DFT results

We ran r²SCAN on the (110) facet of YLa$_{2}$Mg$_{5}$ [I4/mmm] (d$_{slab}$ = 5.2 Å) and found that its surface energy γ is 0.83 J/m².

When the (110) facet of Cu$_{2}$PdTi$_{2}$ [P4/nmm] (d$_{slab}$ = 4.5 Å) is calculated with HSE (remark: doubtful: it includes the strain energy of another functional's geometry), the surface energy γ is 1.78 J/m².

We ran GGA-PBEsol on the (11$\bar{2}$0) facet of BiLuO$_{3}$ [R3c] (d$_{slab}$ = 8.8 Å) and found that its surface energy γ is 1.06 J/m².

When the (100) facet of CrHfN [P4/nmm] (d$_{slab}$ = 7.7 Å) is calculated with r²SCAN (remark: doubtful), the surface energy γ is 2.24 J/m².

When the (010) facet of AlZn$_{5}$Cu$_{6}$ [Cmmm] (d$_{slab}$ = 6.3 Å) is calculated with SOGGA (remark: doubtful: it includes the strain energy of another functional's geometry), the surface energy γ is 1.55 J/m².

When the (0001) facet of BiYO$_{3}$ [R$\bar{3}$] (d$_{slab}$ = 14.8 Å) is calculated with r²SCAN, the surface energy γ is 1.21 J/m².

We ran GGA-PBEsol on the (110) surface of Fr3IrF6 [Fm-3m] (6.8 Å film) (remark: doubtful: the cells may differ in a second way, such as a distortion that only some of them made, so their differences needn't come from the stated change) and found that its surface energy γ is 0.16 J/m².

When the (100) facet of InNi$_{3}$ [I4/mmm] (d$_{slab}$ = 5.7 Å) is calculated with GGA-PBEsol, the surface energy γ is 1.92 J/m².

When the (010) surface of ZnO [Pbca] (9.6 Å film) is calculated with HSE, the surface energy γ is 0.81 J/m².

We ran HSE on the (11$\bar{2}$0) facet of ordered Mg$_{0.2}$Hg$_{0.6}$Zn$_{0.2}$Te [R3m] (d$_{slab}$ = 4.5 Å) and found that its surface energy γ is 0.14 J/m².

When the (010) facet of Mo$_{3}$Nb$_{2}$Ti [Amm2] (d$_{slab}$ = 9.1 Å) is calculated with r²SCAN, the surface energy γ is 2.50 J/m².

We ran PET-MAD-S 1.6 (machine-learned potential) on the (010) surface of Ca2MgWN4 [Pmn21] (12.8 Å film) and found that its surface energy γ is 0.98 J/m².

We ran WC on the (110) facet of Ni$_{4}$Ti [I4/m] (d$_{slab}$ = 11.9 Å) (remark: doubtful: it includes the strain energy of another functional's geometry) and found that its surface energy γ is 2.92 J/m².

We ran vdW-DF-C09 on the (001) facet of Au$_{2}$NiLa [Cmcm] (d$_{slab}$ = 15.0 Å) (remark: doubtful: it includes the strain energy of another functional's geometry) and found that its surface energy γ is 1.82 J/m².

We ran HISS on the (10-10) surface of Sc4RhAu2Ag [R-3m] (4.1 Å film) (remark: doubtful: it includes the strain energy of another functional's geometry) and found that its surface energy γ is 1.41 J/m².

When the (110) facet of Ni$_{4}$Fe$_{5}$Mn [P4mm] (d$_{slab}$ = 5.2 Å) is calculated with MEAM (force field), the surface energy γ is 2.09 J/m².

When the (010) facet of ordered AgTe$_{0.5}$S$_{1.5}$ [Cc] (d$_{slab}$ = 17.0 Å) is calculated with vdW-DF2 (remark: doubtful: it includes the strain energy of another functional's geometry), the surface energy γ is 0.32 J/m².

When the (110) surface of Ir4Al [I4/m] (8.5 Å film) is calculated with GGA-PBEsol, the surface energy γ is 3.28 J/m².

We ran HSE on the (010) surface of Al5As3Sb2 [Cm] (6.2 Å film) and found that its surface energy γ is 0.74 J/m².

We ran HSE on the (110) surface of Ti4FeRh [P4/mmm] (6.4 Å film) (remark: doubtful: it includes the strain energy of another functional's geometry) and found that its surface energy γ is 2.41 J/m².

We ran MACE-MPA-0+D3(BJ) (machine-learned potential) on the (11$\bar{2}$0) facet of K$_{3}$Cl$_{2}$I [P$\bar{3}$m1] (d$_{slab}$ = 11.4 Å) and found that its surface energy γ is 0.37 J/m².

When the (010) facet of ordered PbS$_{0.25}$Se$_{0.75}$ [C2/m] (d$_{slab}$ = 8.6 Å) is calculated with HSE, the surface energy γ is 0.24 J/m².

We ran HISS on the (11$\bar{2}$0) facet of ZnMn$_{2}$C [R$\bar{3}$m] (d$_{slab}$ = 5.6 Å) (remark: doubtful: it includes the strain energy of another functional's geometry) and found that its surface energy γ is 1.79 J/m².

When the (110) facet of Zn$_{4}$Ru [I4/m] (d$_{slab}$ = 8.8 Å) is calculated with rev-vdW-DF2 (remark: doubtful: it includes the strain energy of another functional's geometry), the surface energy γ is 1.16 J/m².